Calculated properties

- Ti3Rh4In (R-3m): DFT (r2SCAN) (remark: metallic, and in good metals electrons carry most of the heat) bulk over shear modulus 4.65, longitudinal sound speed 5.03 km/s, transverse sound speed 2.05 km/s, mean sound speed 2.33 km/s, Debye temperature 278 K, minimum lattice thermal conductivity 0.82 W/(m K)
- Ca₃Ir₂Ge₂ (Pbcm): DFT (r2SCAN) theoretical band gap with spin-orbit coupling 0.00 eV
- Y₂Ni₃PtP₄ (P4̄m2): DFT (r2SCAN) unscreened plasma energy of free electrons 3.93 eV, least unscreened plasma energy over polarisations 3.20 eV, lowest plasmon 18.75 eV, sunlight absorbed by an opaque piece 46 %, daylight through a 10 nm film 26 %, width of hyperbolic range 0.00 eV
- C₁₀H₁₈O₄Pb (P1̄): r2SCAN+rVV10 mean electron effective mass 3.10 m_e
- MnCr2TaO8 (Cmmm): r2SCAN+U nearest neighbours (Cr–O) 1.91 Å, nearest neighbours (Mn–O) 1.91 Å, nearest neighbours (Ta–O) 1.97 Å
- Sr₂Bi (I4/mmm): r2SCAN+rVV10 (remark: metallic, and in good metals electrons carry most of the heat) bulk over shear modulus 1.32, longitudinal sound speed 3.21 km/s, transverse sound speed 1.97 km/s, mean sound speed 2.17 km/s, Debye temperature 191 K, minimum lattice thermal conductivity 0.35 W/(m K)
- CaLa₂MgRu (P4/mmm): DFT (r2SCAN) electrons per atom (filled shells, La 5d) 2.4, band centre from the Fermi level (filled shells, La 5d) -1.63 eV, electrons per atom (filled shells, La 4f) 0.2, band centre from the Fermi level (filled shells, La 4f) -1.44 eV, electrons per atom (filled shells, Ru 4d) 7.5, band centre from the Fermi level (filled shells, Ru 4d) -2.19 eV
- RbLi7Si2O8 (C2/m): DFT (r2SCAN) volume 10.6 Å³/atom
- Zr₂PdAu (Pmc2₁): DFT (r2SCAN) net magnetic moment 0.07 μB/atom
- CaPtIn3 (Pnma): DFT (r2SCAN) states at the Fermi level 0.26 per eV per atom
- AgMn2Se4 (Fd-3m): DFT (r2SCAN) mean Bader basin volume (Ag) 22.8 Å³, mean Bader basin volume (Mn) 11.1 Å³, mean Bader basin volume (Se) 27.6 Å³
- C₁₄H₁₂N₂O₆ (P2₁/c): r2SCAN+rVV10 shifted to the HSE06 gap refractive index at 589 nm (along b) 1.69, refractive index at 589 nm (at 9° from c) 1.78, refractive index at 589 nm (nearly perpendicular to the bc plane) 2.30